Simulation summary

DFT (r2SCAN) gives the vanadium vacancy in Al$_{3}$V (vanadium trialuminide) (space group I4/mmm, no. 139) (D0_22 structure) a defect relaxation volume (256-site supercell) of 0.5 Å³ and a vacancy-to-nearest-Al distance of 2.57 Å.

DFT (r2SCAN) predicts that Na on Mg's site next to a vacancy of Mg in MgO (space group Fm-3m) (in the lowest form on its migration path) (remark: the pair may not be bound; a rival form or path lies close; an unsure charge correction; not checked against measurements) has a relaxation volume in charge state -3 with the Fermi level at the valence band maximum of 13.0 Å³ and a V$_{rel}$ (q = -3, E$_{F}$ = CBM) of -16.4 Å³.

DFT (r2SCAN) gives a N atom occupying an O lattice site complexed with a Mg atom occupying a Hf lattice site in o-hafnium oxide (space group Pca2$_{1}$, no. 29) (ground-state configuration in each charge state) (remark: not checked against measurements) a relaxation volume in charge state +2 with the Fermi level at the valence band maximum of 3.4 Å³ and a V$_{rel}$ (q = +2, E$_{F}$ = CBM) of 6.9 Å³.

hybrid DFT (HSE06) predicts that H in an interstitial position complexed with a Si atom occupying a Ga lattice site in zinc-blende gallium phosphide (space group F$\bar{4}$3m, no. 216) (ground-state configuration in each charge state) (remark: not checked against measurements) has a relaxation volume of the defect with charge 0 of -2.3 Å³, a dE_f/dε for biaxial strain in the (001) plane, tension positive, q = 0 of 15 meV/%, a strain derivative of the defect formation energy for uniaxial stress along [110] (tensile strain positive), charge state 0, minimum over defect orientations of -1 meV/% and a dE_f/dε for uniaxial stress ∥ [110] (ε > 0 in tension, q = 0, max. over orientations) of 16 meV/%.

DD-r2SCAN predicts that a Ru atom occupying a Ga lattice site in wurtzite gallium nitride (ground-state configuration in each charge state) (remark: not checked against measurements) has a relaxation volume of the defect with charge 0 of 3.6 Å³, a dE_f/dε for biaxial strain in the (001) plane, tension positive, q = 0 of -130 meV/%, a strain derivative of the defect formation energy for uniaxial stress along [100] (tensile strain positive), charge state 0, minimum over defect orientations of -84 meV/% and a dE_f/dε for uniaxial stress ∥ [100] (ε > 0 in tension, q = 0, max. over orientations) of -23 meV/%.

hybrid DFT (HSE06) gives F in an interstitial position in zircon-type hafnium silicate (in the energetically most favorable arrangement on its migration route) (remark: a rival form or path lies close; not checked against measurements) a relaxation volume in charge state +1 with the Fermi level at the valence band maximum of 9.1 Å³ and a V$_{rel}$ (q = +1, E$_{F}$ = CBM) of 13.1 Å³.

hybrid DFT (HSE06) gives H in an interstitial position complexed with a W atom occupying a Hf lattice site in HfZrO$_{4}$ (HZO) (space group Pc, no. 7) (atomically ordered alloy, global-minimum geometry for each charge state q) (remark: not checked against measurements) a relaxation volume in charge state +1 with the Fermi level at the valence band maximum of -0.8 Å³ and a V$_{rel}$ (q = +1, E$_{F}$ = CBM) of 0.9 Å³.

r2SCAN (VASP) gives Cd_Al at the (111) intrinsic stacking fault in Al (aluminum) (space group Fm$\bar{3}$m, no. 225) a V$_{rel}$ (far from the fault) of 7.0 Å³.

DFT (PBEsol) gives a Cr atom occupying a Ti lattice site in rock-salt titanium nitride (space group Fm$\bar{3}$m, no. 225) (remark: not checked against measurements) a trace of the relaxation volume tensor of -1.9 Å³, a m$_{loc}$ (solute) of 1.7 μ_B, a change in total magnetic moment due to the defect of 1.5 μ_B, a strain derivative of the formation energy under tensile biaxial strain in the (001) plane of 56 meV/% and a dE_f/dε (uniaxial stress ∥ [100], tensile ε > 0) of 23 meV/%.

hybrid DFT (HSE06) gives a Hf atom occupying a Ge lattice site in α-quartz germanium dioxide (space group P3$_{1}$21, no. 152) (ground-state configuration in each charge state) (remark: not checked against measurements) a relaxation volume in charge state +1 with the Fermi level at the valence band maximum of 15.1 Å³ and a V$_{rel}$ (q = +1, E$_{F}$ = CBM) of 24.1 Å³.

hybrid DFT (HSE06) gives a Cl atom occupying a N lattice site in wurtzite aluminum nitride (space group P6$_{3}$mc, no. 186) (ground-state configuration in each charge state) (remark: not checked against measurements) a relaxation volume in charge state +1 with the Fermi level at the valence band maximum of 13.9 Å³, a V$_{rel}$ (q = +1, E$_{F}$ = CBM) of 20.9 Å³, a dΔE_f/dε for (001) in-plane biaxial strain (positive in tension), q = +1, ε$_{F}$ = 0 at the VBM of -158 meV/%, a strain derivative of the defect formation energy for uniaxial stress along [100] (tensile strain positive), charge state +1, E$_{F}$ at the VBM, minimum over defect orientations of -63 meV/% and a formation energy change per unit tensile strain under [100] uniaxial stress, highest value over orientations, q = +1, E$_{F}$ at the valence band maximum of -43 meV/%.

DD-r2SCAN gives a vacancy of In next to a vacancy of O in InGaZnO4 (space group P2/m) (with its cations ordered, in its lowest form at each charge) (remark: not checked against measurements) a relaxation volume of the defect with charge 0 of 3.8 Å³.

DFT (r2SCAN) gives off-center O_Si in MoSi$_{2}$ (molybdenum disilicide) (space group I4/mmm, no. 139) a defect relaxation volume (225-site supercell) of 0.0 Å³, a d$_{min}$(defect–Si) of 1.74 Å, a distance of the O defect atom from the centre of its site of 0.86 Å and a Bader charge on the O point-defect atom of -1.42 e.

hybrid DFT (HSE06) predicts that H in an interstitial position complexed with As on the Ga site in zinc-blende gallium arsenide (space group F$\bar{4}$3m, no. 216) (ground-state configuration in each charge state) has a relaxation volume in charge state -1 with the Fermi level at the valence band maximum of 14.1 Å³, a V$_{rel}$ (q = -1, E$_{F}$ = CBM) of -4.8 Å³, a dΔE_f/dε for (001) in-plane biaxial strain (positive in tension), q = -1, ε$_{F}$ = 0 at the VBM of -73 meV/%, a strain derivative of the defect formation energy for uniaxial stress along [110] (tensile strain positive), charge state -1, E$_{F}$ at the VBM, minimum over defect orientations of -40 meV/% and a formation energy change per unit tensile strain under [110] uniaxial stress, highest value over orientations, q = -1, E$_{F}$ at the valence band maximum of -32 meV/%.

DFT (r2SCAN) predicts that a substitutional Be impurity in Ir (iridium) (space group Fm$\bar{3}$m, no. 225) has a defect relaxation volume (216-site supercell) of -3.9 Å³, a d$_{min}$(defect–Ir) of 2.69 Å and a Bader charge on the Be point-defect atom of 1.63 e.

DD-r2SCAN gives Pt in an interstitial position in 4H-silicon carbide (ground-state configuration in each charge state) (remark: not checked against measurements) a relaxation volume in charge state +2 with the Fermi level at the valence band maximum of 21.1 Å³, a V$_{rel}$ (q = +2, E$_{F}$ = CBM) of 22.0 Å³, a dΔE_f/dε for (001) in-plane biaxial strain (positive in tension), q = +2, ε$_{F}$ = 0 at the VBM of -625 meV/%, a strain derivative of the defect formation energy for uniaxial stress along [100] (tensile strain positive), charge state +2, E$_{F}$ at the VBM, minimum over defect orientations of -263 meV/% and a formation energy change per unit tensile strain under [100] uniaxial stress, highest value over orientations, q = +2, E$_{F}$ at the valence band maximum of -243 meV/%.

DFT (r2SCAN) predicts that a Cu atom occupying a Si lattice site in RuSi (ruthenium monosilicide) (space group Pm$\bar{3}$m, no. 221) has a defect relaxation volume (216-site supercell) of -1.2 Å³, a d$_{min}$(defect–Ru) of 2.59 Å and a Bader charge on the Cu point-defect atom of 0.20 e.

hybrid DFT (HSE06) predicts that a substitutional Cr impurity in c-silicon (ground-state configuration in each charge state) has a relaxation volume of the defect with charge 0 of 5.0 Å³, a dE_f/dε for biaxial strain in the (001) plane, tension positive, q = 0 of -39 meV/% and a ∂E$_{form}$/∂ε for [110] uniaxial loading with free lateral relaxation, tensile strain positive, charge 0 of -18 meV/%.

hybrid DFT (HSE06) gives Rh on In's site in bixbyite In2O3 (space group Ia-3) (in its lowest form at each charge) (remark: not checked against measurements) a relaxation volume in charge state +2 with the Fermi level at the valence band maximum of -3.9 Å³ and a V$_{rel}$ (q = +2, E$_{F}$ = CBM) of 8.0 Å³.

DFT (r2SCAN) gives Cl$_{\mathrm{i}}$ migration in NiSi (nickel monosilicide) (space group Pnma, no. 62) (Cl on the Si site with that atom kicked out in the ground state, at the highest saddle point for 3D diffusion, where Cl has 3 Ni and 2 Si neighbors and host Si is off-lattice) (remark: rough, from a coarse k-mesh) a trace of the relaxation volume tensor of 24.7 Å³.

DFT (r2SCAN) gives O$_{\mathrm{i}}$ migration in TaC (tantalum carbide) (space group Fm$\bar{3}$m, no. 225) (at the top of the highest barrier on the 3D diffusion pathway, 1 C and 3 Ta neighboring O) (remark: rough, from a coarse k-mesh) a trace of the relaxation volume tensor of 10.1 Å³.

DD-r2SCAN predicts that a Ge atom occupying a Si lattice site in β-silicon nitride (space group P6$_{3}$/m, no. 176) (ground-state configuration in each charge state) (remark: not checked against measurements) has a relaxation volume of the defect with charge 0 of 4.0 Å³, a dE_f/dε for biaxial strain in the (001) plane, tension positive, q = 0 of -102 meV/%, a strain derivative of the defect formation energy for uniaxial stress along [100] (tensile strain positive), charge state 0, minimum over defect orientations of -33 meV/% and a dE_f/dε for uniaxial stress ∥ [100] (ε > 0 in tension, q = 0, max. over orientations) of -24 meV/%.

hybrid DFT (HSE06) predicts that a Mg atom occupying an Al lattice site in alpha-alumina (space group R$\bar{3}$c, no. 167) (ground-state configuration in each charge state) (remark: not checked against measurements) has a relaxation volume in charge state -1 with the Fermi level at the valence band maximum of 4.6 Å³, a V$_{rel}$ (q = -1, E$_{F}$ = CBM) of -3.6 Å³, a dΔE_f/dε for (001) in-plane biaxial strain (positive in tension), q = -1, ε$_{F}$ = 0 at the VBM of -209 meV/% and a slope of defect formation energy vs. tensile strain, uniaxial stress along [100], charge -1, Fermi level at the valence band edge of -73 meV/%.

hybrid DFT (HSE06) predicts that O on the N site complexed with a F atom occupying an O lattice site in Si$_{2}$N$_{2}$O (disilicon dinitride oxide) (space group Cmc2$_{1}$, no. 36) (ground-state configuration in each charge state) (remark: the pair may not be bound; not checked against measurements) has a relaxation volume in charge state +2 with the Fermi level at the valence band maximum of -5.0 Å³, a V$_{rel}$ (q = +2, E$_{F}$ = CBM) of 13.5 Å³, a dΔE_f/dε for (001) in-plane biaxial strain (positive in tension), q = +2, ε$_{F}$ = 0 at the VBM of 89 meV/% and a slope of defect formation energy vs. tensile strain, uniaxial stress along [100], charge +2, Fermi level at the valence band edge of 74 meV/%.